interstitial H near the a-SiO2/a-InGaZnO4 interface (model 2) (host a-InGaZnO4, depth from interface 2: 0.8 Å, bonded neighbors: 1 O at q = +1, 1 Ga and 1 In at q = -1) was studied in TASK (remark: one site in one model; one charge is only metastable; the glass itself may hold the carrier; its depth differs with its charge; the same calculation in HSE06 missed its lab check), where its thermodynamic transition level ε(+1/-1) relative to the valence band maximum of amorphous InGaZnO4 equals 2.62 eV.
Within TASK, an O vacancy with added S near the interface of amorphous Al2O3 on amorphous InGaZnO4 (0.7 Å into the amorphous InGaZnO4 from interface 2) (remark: one site in one model; a metastable level in HSE06; the glass itself may hold the carrier; the same calculation in HSE06 missed its lab check) is found to have a thermodynamic transition level ε(+1/0) relative to the valence band maximum of amorphous InGaZnO4 of 0.15 eV.